Simulation summary

Formula  System  Method  Remark  Result
α-cristobalite SiO2(101) with 4.9 Si-H per nm²  etch step (*O)3SiH + HCl(g) → (*O)3SiCl + H2(g) (HCl replacing H), 1.63 nm² cell  r2SCAN+rVV10  not checked against measurements  reactant adsorption energy (negative if bound) -0.27 eV; ΔE (separated reactants → separated products) -0.96 eV; relative energy of the adsorbed product state (separated reactants = 0) -1.02 eV; E_des of the gaseous product 0.06 eV
(010)-oriented β-Ga₂O₃ with a hydroxylated surface, 5.8 terminal and 5.8 bridge-bonded OH per nm²  reaction O-H* + SnBr4 → O-SnBr3* + HBr (first ligand exchange), 1.37 nm² simulation cell  HSE06-D3(BJ)//r2SCAN+rVV10  not checked against measurements  adsorption energy before reaction (negative if bound) -1.77 eV; ΔE_rxn from the separated reactants to the separated products -0.04 eV; reaction energy at the most stable site found, from separated reactants to separated products -0.96 eV; energy change from separated reactants to products still adsorbed on the surface -0.51 eV; ΔE_des of the gaseous product 0.47 eV
otherwise H-terminated Si(001)-(2×1) with rebonded SB steps  reaction GeH3SiH3(g) → GeH3* + SiH3* (dissociative adsorption) at two neighbouring rebonded atoms at a step's foot (bare Si and bare Si), 4.73 nm² simulation cell  r2SCAN+rVV10  not checked against measurements  adsorption energy before reaction (negative if bound) -0.44 eV; E(product, best site found) − E(separated reactants) -2.73 eV
Si0.5Ge0.5(100)-(2×1), with one F on each dimer atom  etch step (*GeF)(*Si)2SiF + HF(g) → (*Si)2SiF2 + *GeHF (HF breaking the Si-Ge dimer bond), at the Si that starts bonded to F at 1.60, Si at 2.35, Si at 2.36 and Ge at 2.47 Å, whose 2.47 Å bond breaks, 1.22 nm² cell  RPBE//r2SCAN+rVV10  not checked against measurements; one random arrangement of the alloy  reactant adsorption energy (negative if bound) -0.08 eV; reaction energy from separated reactants to product -0.97 eV
clean Si(001)-(2×1) with one subsurface C atom just below the reaction site  reaction PH3(g) → PH2* + H* (dissociative adsorption) at the two atoms of one dimer (bare Si and bare Si), 2.36 nm² simulation cell  rev-vdW-DF2//r2SCAN+rVV10  not checked against measurements; the adsorbed state is at another site  adsorption energy before reaction (negative if bound) -1.09 eV
Ge(001)-(2×1):H  reaction PH3(g) + H* → PH2* + H2(g) (exchange with a surface group; the two bonds swap partners) at a surface Sn atom next to Ge, 2.56 nm² simulation cell  rev-vdW-DF2//r2SCAN+rVV10  not checked against measurements  adsorption energy before reaction (negative if bound) -0.17 eV; ΔE_rxn from the separated reactants to the separated products -0.47 eV; energy change from separated reactants to products still adsorbed on the surface -0.51 eV; ΔE_des of the gaseous product 0.04 eV
Ge(001)-(2×1):H  reaction GaCl3(g) + H* → GaCl2* + HCl(g) (exchange with a surface group; the two bonds swap partners) at a surface Ge atom, 2.56 nm² simulation cell  ωB97M-V//r2SCAN+rVV10  not checked against measurements  adsorption energy before reaction (negative if bound) -0.82 eV; ΔE_rxn from the separated reactants to the separated products 0.00 eV; energy change from separated reactants to products still adsorbed on the surface -0.39 eV; ΔE_des of the gaseous product 0.39 eV
hydroxylated monoclinic ZrO2(-111), with 4.5 bridging OH per nm²  etch step *Zr + *OH + HF(g) → *Zr-F + H2O(g) (HF turning OH into H2O), 1.33 nm² cell  RPBE//r2SCAN+rVV10  not checked against measurements  adsorption energy before reaction (negative if bound) -0.38 eV; ΔE_rxn (separated reactants → separated products) -0.70 eV; reaction energy with products still adsorbed, relative to the separated reactants -1.33 eV; energy change on desorption of the gaseous product 0.63 eV
InGaZnO₄ (amorphous, clean surface)  etch step *InF + HF(g) → *InF-F + H (on 1 O) (HF splitting its H-F bond; once the site has reacted with 1 HF), at a site with one In that starts bonded to O at 1.98, O at 2.07, O at 2.15, O at 2.56 and F at 2.09 Å, 1.16 nm² cell  HSE06-D3(BJ)//r2SCAN+rVV10  not checked against measurements; one patch of a glass that a learned potential made  reactant adsorption energy (negative if bound) -1.30 eV; reaction energy from separated reactants to product -1.37 eV
β-Si3N4(0001) with 6.0 Cl and 6.0 NH per nm²  etch step (*N)2(*NH)SiCl + H2O(g) → (*N)2(*NH)Si(OH) + HCl(g) (H2O replacing Cl), 1.50 nm² cell  HSE06-D3(BJ)//r2SCAN+rVV10  not checked against measurements  reactant adsorption energy (negative if bound) -0.16 eV; ΔE (separated reactants → separated products) -0.11 eV; relative energy of the adsorbed product state (separated reactants = 0) -0.45 eV; E_des of the gaseous product 0.34 eV
bare amorphous HfO2  etch step CH3F(g) → CH3 (on 1 O) + F (on 1 Hf) (CH3F breaking its C-F bond), 1.19 nm² cell  ωB97M-V//r2SCAN+rVV10  not checked against measurements; one patch of a glass that a learned potential made  adsorption energy before reaction (negative if bound) -1.08 eV; reaction energy from the separated reactants to the product -1.96 eV